Simulation summary

DFT (LDA) run on strontium-doped tetragonal ZrO₂ (space group P42/nmc) with Sr on 3.12% of its cation sites and compensating vacancies on 1.56% of its O sites, clamped to the polar phase's (001) plane at -3% biaxial strain, in its own lowest orientation, one quasi-random Zr31SrO63 cell (remark: not checked against measurements) finished: smallest pseudocubic lattice constant = 4.871 Å, intermediate pseudocubic lattice parameter = 5.066 Å, longest cell edge in the pseudocubic setting = 5.163 Å
DFT (LDA) run on scandium-doped tetragonal HfO₂ (space group P42/nmc) with Sc on 6.25% of its cation sites and compensating vacancies on 1.56% of its O sites, clamped to the polar phase's (111) plane at 0% biaxial strain, in its own lowest orientation, one quasi-random Hf30Sc2O63 cell (remark: not checked against measurements; the tetragonal cell is distorted, and is tetragonal only on average) finished: smallest pseudocubic lattice constant = 5.027 Å, intermediate pseudocubic lattice parameter = 5.073 Å, longest cell edge in the pseudocubic setting = 5.077 Å
DFT-PBEsol run on antipolar o-phase of HfO₂ with space group P 2_1/b 2_1/c 2_1/a (Pbca), clamped to the polar phase's (011) plane at -3% biaxial strain, in its own lowest orientation (remark: not checked against measurements) finished: smallest pseudocubic lattice constant = 5.002 Å, intermediate pseudocubic lattice parameter = 5.033 Å, longest cell edge in the pseudocubic setting = 5.071 Å
DFT (r2SCAN) run on Ce-doped orthorhombic Pbcn HfO₂ with 6.25% of cation sites doped, clamped to the polar phase's (111) plane at +3% biaxial strain, in its own lowest orientation, one quasi-random Hf30Ce2O64 cell (remark: not checked against measurements) finished: smallest pseudocubic lattice constant = 5.050 Å, intermediate pseudocubic lattice parameter = 5.253 Å, longest cell edge in the pseudocubic setting = 5.597 Å
DFT-PBEsol run on non-polar orthorhombic (Pbcn) HfO2 with N on 9.38% of the anion sites and compensating vacancies on 4.69% of the O sites, stress-free, Hf32O55N6 cell (remark: not checked against measurements) finished: smallest pseudocubic lattice constant = 4.988 Å, intermediate pseudocubic lattice parameter = 5.218 Å, longest cell edge in the pseudocubic setting = 5.647 Å
DFT (r2SCAN) run on P21/c monoclinic HfO₂ with 6.25% Y and 3.12% Si cation-site substitution and 1.56% compensating O-site vacancies, stress-free, one quasi-random Hf29Y2SiO63 cell (remark: not checked against measurements) finished: smallest pseudocubic lattice constant = 5.139 Å, intermediate pseudocubic lattice parameter = 5.177 Å, longest cell edge in the pseudocubic setting = 5.332 Å
DFT (r2SCAN) run on lutetium-doped tetragonal Hf₀.₅Zr₀.₅O₂ (space group P42/nmc) with Lu on 18.8% of its cation sites and compensating vacancies on 4.69% of its O sites, stress-free, one quasi-random Hf13Zr13Lu6O61 cell (remark: not checked against measurements; the tetragonal cell has distorted in this method; nearer to cubic than to tetragonal) finished: smallest pseudocubic lattice constant = 5.117 Å, intermediate pseudocubic lattice parameter = 5.134 Å, longest cell edge in the pseudocubic setting = 5.135 Å
DFT (LDA) run on monoclinic (P21/c) Hf0.5Zr0.5O2 with In on 18.8% of the cation sites and compensating vacancies on 4.69% of the O sites, stress-free, one quasi-random Hf13Zr13In6O61 cell (remark: not checked against measurements) finished: smallest pseudocubic lattice constant = 5.118 Å, intermediate pseudocubic lattice parameter = 5.139 Å, longest cell edge in the pseudocubic setting = 5.260 Å
DFT (r2SCAN) run on antipolar orthorhombic (Pbca) Hf₀.₅Zr₀.₅O₂ where Y occupies 6.25% of the cation sites and the O sublattice has 1.56% compensating and 1.56% uncompensated vacancies, stress-free, one quasi-random Hf15Zr15Y2O62 cell (remark: not checked against measurements) finished: smallest pseudocubic lattice constant = 5.044 Å, intermediate pseudocubic lattice parameter = 5.097 Å, longest cell edge in the pseudocubic setting = 5.261 Å
r2SCAN+rVV10 run on monoclinic (P21/c) Hf0.5Zr0.5O2 with N on 1.56% of the anion sites and F on 1.56% of the anion sites, stress-free, one quasi-random Hf16Zr16O62NF cell (remark: not checked against measurements) finished: smallest pseudocubic lattice constant = 5.119 Å, intermediate pseudocubic lattice parameter = 5.205 Å, longest cell edge in the pseudocubic setting = 5.286 Å
DFT (r2SCAN) run on tetragonal (P42/nmc) HfO₂ doped with 3.12 at.% Sn (cation basis), stress-free, one quasi-random Hf31SnO64 cell (remark: not checked against measurements; the tetragonal cell has distorted in this method) finished: smallest pseudocubic lattice constant = 5.064 Å, intermediate pseudocubic lattice parameter = 5.079 Å, longest cell edge in the pseudocubic setting = 5.214 Å
hybrid DFT (HSE06) run on (Lu, Ta)-codoped t-ZrO₂ (P42/nmc) with dopants on 6.25% and 6.25% of cation sites, respectively, stress-free, one quasi-random Zr28Lu2Ta2O64 cell (remark: not checked against measurements) finished: smallest pseudocubic lattice constant = 5.080 Å, intermediate pseudocubic lattice parameter = 5.086 Å, longest cell edge in the pseudocubic setting = 5.213 Å
DFT (LDA) run on polar o-ZrO₂ co-doped on the cation sublattice with Y (6.25%) and Ta (6.25%), clamped to the polar phase's (001) plane at -2% biaxial strain, in its own lowest orientation, one quasi-random Zr28Y2Ta2O64 cell (remark: not checked against measurements) finished: smallest pseudocubic lattice constant = 4.923 Å, intermediate pseudocubic lattice parameter = 5.112 Å, longest cell edge in the pseudocubic setting = 5.236 Å
r2SCAN+rVV10 run on P21/c monoclinic Hf₀.₅Zr₀.₅O₂ with 12.5% Al and 6.25% Ge cation-site substitution and 3.12% compensating O-site vacancies, stress-free, one quasi-random Hf13Zr13Al4Ge2O62 cell (remark: not checked against measurements) finished: smallest pseudocubic lattice constant = 5.079 Å, intermediate pseudocubic lattice parameter = 5.103 Å, longest cell edge in the pseudocubic setting = 5.274 Å
DFT-PBEsol run on antipolar orthorhombic (Pbca) Hf₀.₅Zr₀.₅O₂ doped with 6.25 cat.% Gd, charge-compensated by oxygen vacancies on 1.56% of the O sites, clamped to the polar phase's (001) plane at +3% biaxial strain, in its own lowest orientation, one quasi-random Hf15Zr15Gd2O63 cell (remark: not checked against measurements) finished: smallest pseudocubic lattice constant = 4.907 Å, intermediate pseudocubic lattice parameter = 5.204 Å, longest cell edge in the pseudocubic setting = 5.417 Å
DFT-PBEsol run on tetragonal (P42/nmc) ZrO2 with Ge on 12.5% of the cation sites, with the dopants clustered on neighbouring sites, stress-free, Zr28Ge4O64 cell (remark: not checked against measurements) finished: smallest pseudocubic lattice constant = 5.035 Å, intermediate pseudocubic lattice parameter = 5.042 Å, longest cell edge in the pseudocubic setting = 5.199 Å
hybrid DFT (HSE06) run on monoclinic P21/c ZrO₂ with 18.8% cation-site Y doping and 4.69% of O sites vacant for charge compensation, stress-free, one quasi-random Zr26Y6O61 cell (remark: not checked against measurements) finished: smallest pseudocubic lattice constant = 5.215 Å, intermediate pseudocubic lattice parameter = 5.225 Å, longest cell edge in the pseudocubic setting = 5.354 Å
DFT (r2SCAN) run on monoclinic P21/c HfO₂ with 3.12% cation-site Ba doping and 1.56% of O sites vacant for charge compensation, clamped to the polar phase's (111) plane at +2% biaxial strain, in its own lowest orientation, one quasi-random Hf31BaO63 cell (remark: not checked against measurements) finished: smallest pseudocubic lattice constant = 4.961 Å, intermediate pseudocubic lattice parameter = 5.142 Å, longest cell edge in the pseudocubic setting = 5.320 Å
hybrid DFT (HSE06) run on P21/c monoclinic HfO₂ with 3.12% Gd and 3.12% Sc cation-site substitution and 1.56% compensating O-site vacancies, stress-free, one quasi-random Hf30GdScO63 cell (remark: not checked against measurements) finished: smallest pseudocubic lattice constant = 5.144 Å, intermediate pseudocubic lattice parameter = 5.187 Å, longest cell edge in the pseudocubic setting = 5.304 Å
DFT (LDA) run on (La, Ta)-codoped t-ZrO₂ (P42/nmc) with dopants on 6.25% and 6.25% of cation sites, respectively, stress-free, one quasi-random Zr28La2Ta2O64 cell (remark: not checked against measurements) finished: smallest pseudocubic lattice constant = 5.058 Å, intermediate pseudocubic lattice parameter = 5.083 Å, longest cell edge in the pseudocubic setting = 5.132 Å
r2SCAN+rVV10 run on P42/nmc tetragonal HfO₂:N (3.12% of anion sites) with charge-compensating V_O (1.56% of O sites), clamped to the polar phase's (001) plane at +2% biaxial strain, in its own lowest orientation, Hf32O61N2 cell (remark: not checked against measurements; the tetragonal cell is distorted, and is tetragonal only on average) finished: smallest pseudocubic lattice constant = 5.021 Å, intermediate pseudocubic lattice parameter = 5.120 Å, longest cell edge in the pseudocubic setting = 5.332 Å
DFT (LDA) run on (Ge, Ti)-codoped t-ZrO₂ (P42/nmc) with dopants on 3.12% and 3.12% of cation sites, respectively, stress-free, one quasi-random Zr30GeTiO64 cell (remark: not checked against measurements) finished: smallest pseudocubic lattice constant = 5.020 Å, intermediate pseudocubic lattice parameter = 5.033 Å, longest cell edge in the pseudocubic setting = 5.097 Å
DFT (LDA) run on monoclinic P21/c ZrO₂ with 9.38% cation-site Sr doping and 4.69% of O sites vacant for charge compensation, stress-free, one quasi-random Zr29Sr3O61 cell (remark: not checked against measurements) finished: smallest pseudocubic lattice constant = 5.147 Å, intermediate pseudocubic lattice parameter = 5.178 Å, longest cell edge in the pseudocubic setting = 5.297 Å
r2SCAN+rVV10 run on m-Hf₀.₅Zr₀.₅O₂ (P21/c), clamped to the polar phase's (101) plane at -2% biaxial strain, in its own lowest orientation, one quasi-random Hf16Zr16O64 cell (remark: not checked against measurements; the monoclinic phase is strongly distorted) finished: smallest pseudocubic lattice constant = 4.939 Å, intermediate pseudocubic lattice parameter = 5.193 Å, longest cell edge in the pseudocubic setting = 5.477 Å
r2SCAN+rVV10 run on tetragonal (P42/nmc) ZrO2 with Sc on 3.12% of the cation sites and V on 3.12% of the cation sites, stress-free, one quasi-random Zr30ScVO64 cell (remark: not checked against measurements) finished: smallest pseudocubic lattice constant = 5.079 Å, intermediate pseudocubic lattice parameter = 5.081 Å, longest cell edge in the pseudocubic setting = 5.191 Å
DFT (r2SCAN) run on monoclinic P21/c HfO₂ with 3.12% cation-site Sr doping and 1.56% of O sites vacant for charge compensation, stress-free, one quasi-random Hf31SrO63 cell (remark: not checked against measurements) finished: smallest pseudocubic lattice constant = 5.124 Å, intermediate pseudocubic lattice parameter = 5.197 Å, longest cell edge in the pseudocubic setting = 5.305 Å
hybrid DFT (HSE06) run on iron-doped tetragonal Hf₀.₅Zr₀.₅O₂ (space group P42/nmc) with Fe on 12.5% of its cation sites and compensating vacancies on 3.12% of its O sites, stress-free, one quasi-random Hf14Zr14Fe4O62 cell (remark: not checked against measurements; the tetragonal cell is distorted, and is tetragonal only on average) finished: smallest pseudocubic lattice constant = 5.060 Å, intermediate pseudocubic lattice parameter = 5.083 Å, longest cell edge in the pseudocubic setting = 5.150 Å
r2SCAN+rVV10 run on P21/c monoclinic ZrO₂ with 6.25% Y and 6.25% Sc cation-site substitution and 3.12% compensating O-site vacancies, stress-free, one quasi-random Zr28Y2Sc2O62 cell (remark: not checked against measurements) finished: smallest pseudocubic lattice constant = 5.171 Å, intermediate pseudocubic lattice parameter = 5.209 Å, longest cell edge in the pseudocubic setting = 5.319 Å
DFT (LDA) run on antipolar orthorhombic (Pbca) HfO2 with Se on 6.25% of the anion sites, stress-free, Hf32O60Se4 cell (remark: not checked against measurements) finished: smallest pseudocubic lattice constant = 5.024 Å, intermediate pseudocubic lattice parameter = 5.068 Å, longest cell edge in the pseudocubic setting = 5.271 Å
DFT (r2SCAN) run on monoclinic P21/c HfO₂ with 3.12% cation-site Sr doping and 1.56% of O sites vacant for charge compensation, clamped to the polar phase's (001) plane at +2% biaxial strain, in its own lowest orientation, one quasi-random Hf31SrO63 cell (remark: not checked against measurements) finished: smallest pseudocubic lattice constant = 5.136 Å, intermediate pseudocubic lattice parameter = 5.143 Å, longest cell edge in the pseudocubic setting = 5.364 Å
DFT (r2SCAN) run on HfO₂ in the orthorhombic Pbcn structure with 12.5% In and 12.5% Ta substitution on the cation sublattice, stress-free, one quasi-random Hf24In4Ta4O64 cell (remark: not checked against measurements) finished: smallest pseudocubic lattice constant = 4.886 Å, intermediate pseudocubic lattice parameter = 5.219 Å, longest cell edge in the pseudocubic setting = 5.752 Å
DFT (r2SCAN) run on HfO₂ in the orthorhombic Pbcn structure with 12.5% Bi on the cation sublattice and 3.12% charge-compensating vacancies on the O sublattice, stress-free, one quasi-random Hf28Bi4O62 cell (remark: not checked against measurements) finished: smallest pseudocubic lattice constant = 4.962 Å, intermediate pseudocubic lattice parameter = 5.254 Å, longest cell edge in the pseudocubic setting = 5.741 Å